formula & case & theory & remark & result \\
\hline
Al_Si substitutional defect near the SiO₂/Al₀.₂₅Ga₀.₇₅N interface, polar-face model & amorphous SiO₂ on Al₀.₂₅Ga₀.₇₅N(000-1) (N face), interface no. 2, 1.3 Å from the interface into the SiO₂, nearest neighbours 1 N + 3 O & TASK & one site in one model; shallow levels aren't counted & stable charge across the gap of Al0.25Ga0.75N -1 e \\
one S atom on free-standing graphene with a divacancy whose 4 rim atoms are replaced by N & where it lands & r2SCAN+rVV10 & - & distance from the sheet's mid-plane 0.00 Å; Bader charge of S 0.77 e; magnetic moment in the PAW sphere of S 0.04 μB; shortest distance from the guest S to the sheet's N 1.96 Å; largest displacement of an atom of the sheet 0.16 Å \\
tetragonal KNbO₃(001) thin film (space group P4mm) with iron (001) top and bottom electrodes shorted together & film 17 cation planes thick, KO-terminated on both sides, bcc Fe strained to fit the film, abrupt interfaces and a single domain, plane 1 next to the interface P points away from & r2SCAN+rVV10 & not checked against measurements & mean cation Bader charge in cation plane 13 0.83 e; mean cation Bader charge in cation plane 14 2.86 e; mean cation Bader charge in cation plane 15 0.83 e; mean cation Bader charge in cation plane 16 2.81 e; mean cation Bader charge in cation plane 17 0.78 e \\
gas-phase formation of Hf(NH₂)₄ and HI from Hf(NH₂)₃I and NH₃ by protonolysis & - & collision-limit rate theory on ωB97M-V//ωB97X-D3(BJ) & this method missed its lab check on rates; no saddle was found, and the real rate may be far lower & log10 of an upper bound on the rate constant in cm³ molecule⁻¹ s⁻¹ (100 °C, high-pressure limit) -22.6; log10 of an upper bound on the rate constant in cm³ molecule⁻¹ s⁻¹ (200 °C, high-pressure limit) -19.7; log10 of an upper bound on the rate constant in cm³ molecule⁻¹ s⁻¹ (300 °C, high-pressure limit) -17.7; log10 of an upper bound on the rate constant in cm³ molecule⁻¹ s⁻¹ (400 °C, high-pressure limit) -16.3 \\
gallium nitride & Ca–H defect pair (Ca_Ga–Hᵢ), charge +1, spin 1/2, about C1 symmetry, nucleus: N with 3 Ga at 1.96 to 1.98 Å and 1 Ca at 2.28 Å, with the most spin & HSE & - & isotropic ¹⁴N hyperfine coupling a 26.6 MHz; axial ¹⁴N hyperfine coupling b (A∥ = a + 2b) 35.3 MHz; quadrupole coupling eQVzz/h of ¹⁴N 4.04 MHz; field-gradient asymmetry η 0.03; net spin on the atom (in its Voronoi cell) 0.753 electrons; net s spin on the atom (in its PAW sphere) 0.019 electrons \\
hydroxylated wurtzite ZnO(10-10) with 3.0 terminal OH, 3.0 bridging OH and 3.0 H₂O per nm² & Al atom (in C4H10AlO; bonded to O and C, and to 2 O of the surface) of the adsorbed product of the step O-H* + AlMe2(OiPr) → O-AlMe(OiPr)* + CH4, 0.75 nm⁻² coverage & r2SCAN on r2SCAN+rVV10 geometries & the product may have lower forms & Bader charge of Al (ground state) 2.42 e; Bader charge of Al (with the core hole, counting its charge) 2.76 e; adsorbate's gain of Bader electrons with the core hole (which overstates the charge transfer) 0.26 \\
GaAs (110) (clean surface, in-plane strain −3.0%) & reaction PH3(g) → PH2* + H* (dissociative adsorption; PH2 goes to the Ga atom and H to the As atom) at two bonded surface atoms (bare Ga and bare As), surface cell area 1.27 nm² & transition-state theory on r2SCAN+rVV10 & this method missed its lab check on barriers & log10 of the rate of crossing the barrier in s⁻¹ (from the gas at 1 Torr, per free site, 400 °C) -2.7; log10 of the rate of crossing the barrier in s⁻¹ (from the gas at 1 Torr, per free site, 550 °C) -1.7; log10 of the rate of crossing the barrier in s⁻¹ (from the gas at 1 Torr, per free site, 700 °C) -0.9; log10 of the rate constant of crossing the barrier in s⁻¹ (from the adsorbed state, 400 °C) 2.2; log10 of the rate constant of crossing the barrier in s⁻¹ (from the adsorbed state, 550 °C) 4.1; log10 of the rate constant of crossing the barrier in s⁻¹ (from the adsorbed state, 700 °C) 5.4 \\
gas-phase formation of GeCl₂I₂ and HCl from GeCl₃I and HI by protonolysis & - & ωB97X-D3(BJ) & - & reaction entropy at 298 K and 1 bar 0.5 J/(mol K); zero-point contribution to the reaction enthalpy 1.8 kJ/mol \\